At the DFT-PBE level, AlGa5N5P in P3m1 (+1.5% (0001) biaxial strain) shows a near-Fermi-level density of states (DOS, window half-width ≈ 0.4 eV) of 0.044 states/eV per atom, a total energy per atom referenced to zero strain of 5.609 meV atom⁻¹ and a mean biaxial stress (tension positive) of 4.562 GPa.
At the DFT-PBEsol level, TiNiCu2Al8 intermetallic in P422 shows a near-Fermi-level density of states (DOS, window half-width ≈ 0.4 eV) of 0.446 states/eV per atom.